Computed values

zincblende AlP (F-43m, #216), Ir_{Al} defect / DFT (r2SCAN) / iridium Bader net charge at a total defect charge of +2 -0.12 e / iridium Bader net charge at a total defect charge of +1 -0.12 e